{"formula": "V2O5", "sg": "C2/m, monoclinic", "observed": "V2O5 (Pmmn): bulk modulus 50 GPa", "xc": "r2SCAN+rVV10", "B0 [GPa]": 55}